DFT results

r2SCAN+rVV10 predicts that a surface N atom (bonded to 5 Ti, and to Hf of the adsorbate; 0.2 Å above the adsorbate-free surface's top heavy atom) beside the adsorbed product of the step Hf(NEtMe)4 → Hf(NEtMe)3* + NEtMe* on clean TiN(100) slab (surface coverage 0.86 nm⁻²) (remark: the product may have lower forms) has a minimum bond distance r_min(N–Ti) of 2.20 Å, a maximum bond distance r_max(N–Ti) of 2.25 Å and a bond length between surface N and adsorbate Hf of 2.07 Å.